Q: What does r²SCAN give for a C–B defect pair (CN–BSi) in beta-Si3N4 (charge +1, C1 symmetry, local vibrational mode: the highest of 3) (remark: may lie within the host's longitudinal optical band)?
A: The ¹¹B→¹⁰B isotope shift of the harmonic frequency for the defect's B atom is 28.1 cm⁻¹ and the Δω_harm (¹⁴N → ¹⁵N at an N site 1.48 Å from the defect B) is -7.3 cm⁻¹.

Q: What does r²SCAN give for a Li–B defect pair (Li_i–B_Si) in Si (charge 0, C3v symmetry, local vibrational mode: the highest of 2, mainly a stretch of Si-B)?
A: The ¹¹B→¹⁰B isotope shift of the harmonic frequency for the defect's B atom is 26.3 cm⁻¹, the harmonic frequency shift on replacing the defect's ⁷Li with ⁶Li is 3.2 cm⁻¹ and the Δω_harm (²⁸Si→³⁰Si, one Si at 2.09 Å from defect B) is -2.0 cm⁻¹.

Q: What does r²SCAN give for a N–Al defect pair (N_i–Al_Ga) in GaN (charge -1, C1 symmetry, local vibrational mode: the 8th highest of 8, in a phonon gap) (remark: its lab check passed, but had no case like this)?
A: The Δω_harm (¹⁴N → ¹⁵N at the defect N) is -1.6 cm⁻¹.

Q: What does r²SCAN give for a H–Ga defect pair (H_i–Ga_Ge) in rutile GeO2 (space group P4_2/mnm) (charge 0, C1 symmetry, local vibrational mode: the 2nd highest of 3, a bend or wag of H across its bond to O)?
A: The H→D isotope shift of the defect's harmonic vibrational frequency is -345.9 cm⁻¹, the ratio of harmonic wavenumbers before and after replacing the H atom in the defect with deuterium is 1.373 and the harmonic isotopic shift on replacing ¹⁶O with ¹⁸O at a site 0.98 Å from the defect's H is -1.9 cm⁻¹.

Task: estimate the r²SCAN result for a H–B defect pair (H_i–B_Ga) in GaAs (charge 0, C3v symmetry, local vibrational mode: the 3rd highest of 4, 2-fold degenerate) (remark: less sure, as it changed much in a smaller cell).
Answer: H→D isotope shift of the defect's harmonic vibrational frequency -31.6 cm⁻¹, ratio of harmonic wavenumbers before and after replacing the H atom in the defect with deuterium 1.065 and ¹¹B→¹⁰B isotope shift of the harmonic frequency for the defect's B atom 21.0 cm⁻¹

Q: What does r²SCAN give for an interstitial H atom (H_i) in Ge (at the measured lattice, charge -1, C3v symmetry, local vibrational mode: the highest of 2, mainly a stretch of Ge-H) (remark: the cell may be too small)?
A: The H→D isotope shift of the defect's harmonic vibrational frequency is -414.3 cm⁻¹ and the ratio of harmonic wavenumbers before and after replacing the H atom in the defect with deuterium is 1.409.

Q: What does r²SCAN give for a N–N defect pair (N_i–N_i) in monoclinic HfO2 (charge +2, at a 3-fold site of O, C1 symmetry, local vibrational mode: the 3rd highest of 4) (remark: its lab check passed, but had no case like this)?
A: The ¹⁴N → ¹⁵N isotope shift of the harmonic frequency with both defect N atoms substituted is -26.1 cm⁻¹ and the harmonic isotopic shift on replacing ¹⁶O with ¹⁸O at a site 1.35 Å from the defect's N is -10.7 cm⁻¹.

Task: estimate the r²SCAN result for a Ge–C defect pair (GeSi–CSi) in 4H-SiC (4H polytype, charge 0, Cs symmetry, local vibrational mode: the 2nd highest of 4, mainly a stretch of C-C, in a phonon gap) (remark: its lab check passed, but had no case like this).
Answer: ¹²C→¹³C isotope shift of the harmonic frequency for the defect's C atom -3.1 cm⁻¹ and ¹²C→¹³C isotope shift of the harmonic frequency for one C atom 1.66 Å from the defect's C -9.7 cm⁻¹

Task: estimate the r²SCAN result for an O–H defect pair (O_i–H_i) in HfZrO4 (space group Pc) (polar orthorhombic phase, Hf and Zr in alternate (001) planes, charge -1, at a 3-fold site of O, C1 symmetry, local vibrational mode: the highest of 3 found about its light atoms, mainly a stretch of O-H) (remark: further local modes may be missing; rough, as the stretch pulls hard on its neighbours).
Answer: H→D isotope shift of the defect's harmonic vibrational frequency -891.0 cm⁻¹, ratio of harmonic wavenumbers before and after replacing the H atom in the defect with deuterium 1.374 and harmonic ¹⁶O → ¹⁸O isotope shift for the defect O atom -10.3 cm⁻¹

Task: estimate the r²SCAN result for a H–H defect pair (H_i–H_i) in MgO (charge 0, C3v symmetry, local vibrational mode: the 4th highest of 4, mainly a rattling of the whole H2 molecule) (remark: the structure may be metastable in r2SCAN; the structure changed as it relaxed).
Answer: isotope shift of the harmonic frequency on replacing both H atoms of the defect with D -219.8 cm⁻¹, harmonic H/D frequency ratio with both H atoms of the defect replaced by D 1.247 and Δω_harm (¹⁶O → ¹⁸O at a nearby O site) -11.4 cm⁻¹

Q: What does r²SCAN give for a Si–N defect pair (SiIn–NO) in c-In2O3 (charge +3, C1 symmetry, local vibrational mode: the 6th highest of 6, mostly of atoms other than the defect's N and Si, in a phonon gap) (remark: its lab check passed, but had no case like this; may lie within the host's longitudinal optical band)?
A: The isotopic shift Δν in the harmonic approximation (³⁰Si relative to ²⁸Si at the Si atom of the defect) is -0.8 cm⁻¹.

Task: estimate the r²SCAN result for a H–C defect pair (H_i–C_O) in monoclinic ZrO2 (space group P2_1/c) (charge +3, at a 3-fold site of O, C1 symmetry, local vibrational mode: the 2nd highest of 5, a bend or wag of H across its bond to C).
Answer: H→D isotope shift of the defect's harmonic vibrational frequency -371.3 cm⁻¹, ratio of harmonic wavenumbers before and after replacing the H atom in the defect with deuterium 1.350, ¹²C→¹³C isotope shift of the harmonic frequency for the defect's C atom -2.0 cm⁻¹ and harmonic isotopic shift on replacing ¹⁶O with ¹⁸O at a site 1.44 Å from the defect's C -2.2 cm⁻¹